formula & system & method & remark & surface formation energy (mean of both faces, relative to the crystal and free NH3 at 0 K) [J m⁻²] & formation energy relative to monoclinic P21/c bulk and gas-phase NH3 at 0 K [meV per cation] & mean NH3 uptake energy per molecule, relative to the adsorbate-free film (negative if downhill) [eV] \\
\hline
unsupported (010) nanosheet comprising 6 cationic layers of m-HfO2 (P21/c) & NH3 adsorbed on both faces, 1 per 26 Å² on each & LDA on r²SCAN+rVV10 geometries & not checked against measurements & 0.9 & 248.8 & -1.357 \\